Compound, System, Functional, Remark, ω_harm [cm⁻¹]
α-cristobalite SiO2(101) surface with 4.9 single silanol groups per nm², "band of the C-H stretch of CH2 bonded to two C (mixed with the symmetric C-H stretch of CH2 bonded to two C; one mode per cell) at the reacting site after the step O-H* + Ir(MeCp)(chd) → O-Ir(chd)* + MeCpH (chd = 1,3-cyclohexadiene), 1.6 nm² supercell", GGA-PBEsol, such values missed their lab check in r2SCAN+rVV10; the product may have lower forms, 2944